{"compound": "sapphire (Al₂O₃)", "system": "chlorine–hydrogen complex (Cl_O–Hᵢ), charge +1, spin 1/2, about C1 symmetry, nucleus: O with 4 Al at 1.86 to 1.98 Å and 1 H at 2.03 Å, 2.03 Å from the atom with the most spin", "method": "r2SCAN on HSE06 geometries", "remark": "this charge is never the stable one; in a test radical the isotropic part was over 25% off the all-electron value", "¹⁷O A_iso [MHz]": -36.8, "¹⁷O anisotropic HFCC A_aniso (A∥ = A_iso + 2A_aniso) [MHz]": -9.57}
{"compound": "the gas-phase dissociative electron attachment e⁻ + SiMeCl3 → SiCl3⁻ + CH3", "method": "r2SCAN-D4//ωB97X-D3(BJ)", "remark": "not checked against measurements", "thermodynamic threshold (T = 0 K) [eV]": 0.98}
{"compound": "the reaction HCN* → CH* + N* on Ir(111)", "method": "r2SCAN+rVV10//rev-vdW-DF2", "remark": "the same calculation in rev-vdW-DF2 missed its lab check", "forward activation barrier from the adsorbed reactant [eV]": 0.86, "transition-state energy relative to the gas-phase reactant [eV]": -0.80}
{"compound": "tBuNH2 adsorbed on fluorinated monoclinic HfO2(-111), with 18.3 F per nm²", "system": "coverage 0.76 per nm², intact", "method": "rev-vdW-DF2//r2SCAN+rVV10", "remark": "not checked against measurements; the surface is metastable, as it has a lower form; a bond of the surface opens", "adsorption energy, defined as E(adsorbate/surface) − E(surface) − E(free adsorbate) [eV]": -1.26}
{"compound": "polar orthorhombic (Pca21) HfO2 with Mn on 6.25% of the cation sites and compensating vacancies on 3.12% of the O sites", "system": "stress-free, one quasi-random Hf30Mn2O62 cell, uniform polarization reversal through the tetragonal structure", "method": "r2SCAN+rVV10", "anion switching displacement relative to the cations (mean) [Å]": 0.512, "effective charge of an anion over its travel [e]": -1.94}
{"compound": "atomic Ti adsorbed on N/Ti-terminated TiN(100)", "method": "RPBE//rev-vdW-DF2", "remark": "the same calculation in rev-vdW-DF2 missed its lab check", "E_f vs. bulk Ti [eV]": 2.40}
{"compound": "bare W(110) slab", "system": "reaction ZrCl4 → ZrCl3* + Cl* at a full inhibitor layer of butanethiol (bound by BuSH → C4H9* + S* + ½ H2; 2.7 per nm²), less one molecule per cell,, 1.48 nm² cell", "method": "rev-vdW-DF2//r2SCAN+rVV10", "remark": "not checked against measurements", "adsorbed-product state energy with respect to the isolated reactants [eV]": -2.14}
{"compound": "diamond cubic Si", "space_group": "Fd3̄m", "system": "aluminum–indium complex (Al_Si–In_Si), charge -1, spin 1/2, about C3v symmetry, nucleus: Si with 3 Si at 2.34 to 2.35 Å and 1 Al at 2.39 Å, 2.39 Å from the atom with the most spin, mean of 3 alike", "method": "DD-PBE0 on HSE06 geometries", "site spin magnetisation (Voronoi-cell integration) [electrons]": 0.026}
{"compound": "am-InGaZnO₄", "system": "In atom (bonded to 6 O; 3.98 Å from the defect) at an O vacancy (charge 0; the missing O was bonded to 2 In, 1 Ga and 1 Zn; nearest metals In at 2.0 Å, In at 2.1 Å, Ga at 2.4 Å, Zn at 2.4 Å and In at 3.2 Å)", "method": "LAK on r2SCAN geometries", "remark": "such values missed their lab check, which had only other elements; a learned potential made the glass", "¹¹⁵In nuclear quadrupole coupling constant (C_Q) [MHz]": 248}
{"compound": "MnP-type NiSi", "space_group": "Pnma", "system": "Co migration by the vacancy mechanism, path: the lowest for long-range travel along one line, on Ni's site, paired with a vacancy of Ni", "method": "PBEsol", "remark": "a rival form or path lies close; not checked against measurements", "lowest principal value of the elastic dipole difference, saddle point minus orientation-averaged ground state (positive = expansive) [eV]": -4.0, "middle eigenvalue of ΔP = P_saddle − ⟨P_ground state⟩, with ⟨ ⟩ the average over orientations (positive for lattice expansion) [eV]": 0.0, "largest principal value of the saddle-point elastic dipole tensor relative to the orientationally averaged ground-state dipole tensor (positive for lattice expansion) [eV]": 10.7}
{"compound": "amorphous SiO₂ with 4.1 OH/nm²", "system": "reaction O-H* + Ru(EtCp)(dmpd) → O-Ru(EtCp)* + Hdmpd (Ru(EtCp)(dmpd) = (2,4-dimethylpentadienyl)(ethylcyclopentadienyl)ruthenium) at a full inhibitor layer of acetic acid (bound by AcOH + OH* → C2H3O2* + H2O; 3.4 per nm²), 1.45 nm² cell", "method": "r2SCAN+rVV10", "remark": "not checked against measurements; from a constrained structure, not a true saddle; one patch of a glass that a learned potential made; the slab has a lower form", "apparent activation energy relative to the separated reactants [eV]": 1.03, "inhibitor-induced shift in transition-state energy (inhibited minus uninhibited surface, each at its best site) [eV]": 1.58}
{"compound": "(0001) surface of β-Si₃N₄ bearing 6.0 NH₂ and 6.0 NH per square nanometer", "system": "band of the symmetric N-H stretch of weakly hydrogen-bonded NH2 bonded to Si (one mode per cell) at the reacting site after the step N-H* + SiMe3Cl → N-SiMe2Cl* + CH4, 1.5 nm² cell", "method": "PBEsol", "remark": "not checked against measurements; the product may have lower forms", "infrared intensity per cell for polarization perpendicular to the surface [km/mol]": 1.4}
{"compound": "gas-phase dissociation 4-MeC6H4NH2 → C6H6N (SMILES Nc1cc[c]cc1) + CH3", "system": "parent molecule: 4-methylaniline", "method": "CCSD(T)//ωB97X-D3(BJ)", "remark": "not checked against measurements", "dissociation energy at 0 K [eV]": 4.41}
{"compound": "gas-phase reaction GaF2Cl → GaFCl + F", "method": "a collision-limit estimate on ωB97M-V//PBE0-D3(BJ)", "remark": "not checked against measurements", "log10(k∞,max/s⁻¹) at 200 °C": -37.6, "log10(k∞,max/s⁻¹) at 300 °C": -28.0, "log10(k∞,max/s⁻¹) at 400 °C": -21.3}
{"compound": "bare Cu(111) slab", "system": "RuO4 adsorbed on a full inhibitor layer of benzotriazole (bound by benzotriazole → C6H4N3* + ½ H2; 4.7 per nm²), 1.48 nm² cell", "method": "r2SCAN+rVV10", "remark": "it binds more strongly between the inhibitors; the adsorbed precursor is ionized, so this holds only at about one per cell", "shortest O–H distance between the molecule and an inhibitor (O in the molecule, H in the inhibitor) [Å]": 2.41, "Δz of the precursor's Ru from the undisturbed layer's top heavy atom, positive above it [Å]": 2.4, "total Bader charge of the adsorbed molecule [e]": -0.45}
{"compound": "amorphous mixed oxide of indium, gallium and zinc in the atomic proportions 5:1:6", "system": "Zn atom (bonded to 5 O; 3.81 Å from the defect) at interstitial H (charge +1; as a hydroxyl; nearest metals Zn at 2.5 Å, In at 2.6 Å, In at 2.7 Å, In at 3.1 Å and Ga at 3.2 Å)", "method": "LAK on r2SCAN geometries", "remark": "such values missed their lab check; a learned potential made the glass", "C_Q(⁶⁷Zn) [MHz]": -27.9}
{"compound": "a-InZnO (In:Zn = 1:3)", "system": "Zn atom (bonded to 4 O and 1 H; to 4 O without the defect; 1.88 Å from the defect) at an O vacancy holding one H (charge -1; as H on metal; the missing O was bonded to 1 In and 3 Zn; nearest metals Zn at 1.5 Å, Zn at 1.7 Å, Zn at 1.8 Å, Zn at 2.6 Å and Zn at 2.9 Å)", "method": "r²SCAN", "remark": "not checked against measurements; a learned potential made the glass; metals trap two of the electrons, and in HSE06 such forms are almost never as stable as charge +1; without the cell's charged background, about 0.2 eV higher per unit of positive charge; with the core hole its sign may differ", "initial-state Zn 1s core-level binding energy shift relative to the Zn average in the defect-free film [eV]": 0.14, "ΔE_B(Zn 1s, initial state) with respect to the same site in the defect-free cell [eV]": -0.03}
{"compound": "monoclinic ordered Hf₀.₅Zr₀.₅O₂", "space_group": "Pc", "system": "silicon replacing hafnium, polar orthorhombic phase, Hf and Zr in alternate (001) planes, charge -1, spin 1/2, about C1 symmetry, nucleus: O with 2 Zr at 2.08 to 2.13 Å and 1 Hf at 2.15 Å, 2.64 Å from the atom with the most spin", "method": "HSE06", "¹⁷O A_iso [MHz]": -44.6, "¹⁷O anisotropic HFCC A_aniso (A∥ = A_iso + 2A_aniso) [MHz]": -4.24, "¹⁷O NQCC [MHz]": -1.10, "electric field gradient asymmetry parameter": 0.66, "site spin magnetisation (Voronoi-cell integration) [electrons]": 0.047, "spin-up minus spin-down s occupation in the atom's PAW sphere [electrons]": 0.005}
{"compound": "gaseous SnCl4(thf)", "system": "name: tetrachloro(tetrahydrofuran)tin", "method": "PBE0-D3(BJ)//ωB97X-D3(BJ)", "remark": "not checked against measurements", "vertical ionisation energy (VIE) [eV]": 10.24, "adiabatic ionization potential (cation consists of loosely bound fragments) [eV]": 9.19, "vertical electron affinity (VEA) [eV]": 0.98, "EA (adiabatic, anion made up of loosely associated fragments) [eV]": 2.30, "vertical detachment energy of the anion (weakly bound fragments) [eV]": 3.90}
{"compound": "alpha-Ga₂O₃", "system": "zinc replacing gallium", "method": "r²SCAN", "remark": "the spin is unsure", "number of unpaired spins in charge state +1": 2, "number of unpaired spins in charge state 0": 1, "number of unpaired spins in charge state -1": 0.0, "Zn local moment for q = +1 (PAW sphere) [μ_B]": 0.20}
{"compound": "a shorted capacitor of polar (Pca21) HfO2 (001) between Re(0001) electrodes", "system": "8 cation planes thick, hcp Re strained to fit the film, abrupt single-domain model, polarization counted from cubic fluorite, at the interface that the polarization points away from", "method": "r2SCAN+rVV10", "remark": "not checked against measurements; the electrode is strained by up to 5.3%", "areal density of O(film)–Re(electrode) contacts [per nm²]": 22.9, "smallest interatomic separation between film-side O and electrode-side Re [Å]": 2.13, "avg. contact length, film O to electrode Re [Å]": 2.18, "areal density of Hf(film)–Re(electrode) contacts [per nm²]": 26.7, "smallest interatomic separation between film-side Hf and electrode-side Re [Å]": 2.90, "avg. contact length, film Hf to electrode Re [Å]": 3.39}
{"compound": "gas-phase addition pathway from MoO₂Cl₂ + BH₃ to MoH(O)(BH₂O)Cl₂", "method": "ωB97X-D3(BJ)", "entropy change of the reaction at 298 K and 1 bar [J/(mol K)]": -129.3, "vibrational zero-point term in Δ_rH [kJ mol⁻¹]": 10.6}
{"compound": "the reaction Rh(EtCp)* → Rh* + (EtCp)* on Rh(111)", "method": "r2SCAN+rVV10//rev-vdW-DF2", "remark": "the same calculation in rev-vdW-DF2 missed its lab check; DFT didn't follow the whole path; the slab's lower magnetic state isn't used", "forward activation barrier from the adsorbed reactant [eV]": 1.00}
{"compound": "interstitial O in amorphous In-Ga-Zn oxide (In:Ga:Zn = 4:1:1)", "system": "at a site where it rests at charge 0 as a peroxide ion, with O bonded to Ga at 1.94 Å, Zn at 2.11 Å, In at 2.47 Å, and O bonded to In at 2.25 Å, In at 2.29 Å, Fermi level at the conduction band minimum, against ½O2", "method": "HISS", "remark": "a learned potential made the glass; not checked against measurements, and a related check on crystals missed; a single hole may be bound too weakly; one site in one model", "E_f (q = -1) [eV]": -0.44}